{"formula": "underdense amorphous InGaZnO4 of density 5.24 g/cm³", "case": "O vacancy holding two H (charge +1; as one H on metal and a hydroxyl; the missing O was bonded to 1 In, 1 Ga and 1 Zn; nearest metals Ga at 1.7 Å, Zn at 2.0 Å, Zn at 2.9 Å, In at 3.0 Å and In at 3.6 Å)", "xc": "HSE06 on r2SCAN geometries", "remark": "not checked against measurements; a learned potential made the glass", "standard deviation σ of the entire In, Ga and H hyperfine pattern in ESR [mT]": 578.5, "standard deviation of the full EPR spectrum due to In, Ga and H hyperfine splittings excluding the largest-contributing nucleus [mT]": 44.3, "unpaired-spin participation ratio relative to the cell size (about 170 atoms)": 0.028}